Simulation summary

tetragonal Cu₂FeNi (I-4m2, tetragonal) by PBEsol+DMFT => largest lasting magnetic moment of any d shell in the paramagnetic regime 2.475 μ_B, largest instantaneous d-electron local moment 2.678 μ_B
tetragonal CoMoNb₂ (P4/mmm, tetragonal) by PBEsol+DMFT => largest lasting magnetic moment of any d shell in the paramagnetic regime 0.654 μ_B, largest instantaneous d-electron local moment 1.737 μ_B, ratio of the quasiparticle effective mass to the band mass 1.669
V4CN (P-3m1) by PBEsol+DMFT => largest lasting magnetic moment of any d shell in the paramagnetic regime 0.146 μ_B, largest instantaneous d-electron local moment 1.815 μ_B, ratio of the quasiparticle effective mass to the band mass 1.266
monoclinic MoS₄Sn (Pm, monoclinic) by PBEsol+DMFT => largest lasting magnetic moment of any d shell in the paramagnetic regime 0.209 μ_B, largest instantaneous d-electron local moment 1.775 μ_B, ratio of the quasiparticle effective mass to the band mass 1.175
TaNiCo4 (F-43m) by PBEsol+DMFT => largest lasting magnetic moment of any d shell in the paramagnetic regime 0.432 μ_B, largest instantaneous d-electron local moment 1.487 μ_B, ratio of the quasiparticle effective mass to the band mass 1.759
tetragonal ordered W₀.₅Mo₀.₅Pt₂ (P4/mmm, tetragonal) by PBEsol+DMFT => largest lasting magnetic moment of any d shell in the paramagnetic regime 0.108 μ_B, largest instantaneous d-electron local moment 1.772 μ_B, ratio of the quasiparticle effective mass to the band mass 1.037
rhombohedral C₂NbV (R-3m, rhombohedral) by PBEsol+DMFT => largest lasting magnetic moment of any d shell in the paramagnetic regime 0.162 μ_B, largest instantaneous d-electron local moment 1.752 μ_B, ratio of the quasiparticle effective mass to the band mass 1.169
Hf2TiS3Se3 (P3m1) by PBEsol+DMFT => largest lasting magnetic moment of any d shell in the paramagnetic regime 0.000 μ_B, largest instantaneous d-electron local moment 1.432 μ_B
monoclinic Nb₂O₁₂Sc₅ (C2/m, monoclinic), ε_biax = -1.5% in the (100) plane by PBEsol+DMFT => largest lasting magnetic moment of any d shell in the paramagnetic regime 0.083 μ_B, largest instantaneous d-electron local moment 1.411 μ_B, ratio of the quasiparticle effective mass to the band mass 1.120
monoclinic CMoN₂Ta₂ (Pm, monoclinic) by PBEsol+DMFT => largest lasting magnetic moment of any d shell in the paramagnetic regime 0.061 μ_B, largest instantaneous d-electron local moment 1.691 μ_B, ratio of the quasiparticle effective mass to the band mass 1.049
triclinic AsMnSe₄ (P-1, triclinic) by PBEsol+DMFT => largest lasting magnetic moment of any d shell in the paramagnetic regime 2.771 μ_B, largest instantaneous d-electron local moment 3.095 μ_B
cubic H₆LiLuRu (F-43m, cubic) by PBEsol+DMFT => largest lasting magnetic moment of any d shell in the paramagnetic regime 0.043 μ_B, largest instantaneous d-electron local moment 1.285 μ_B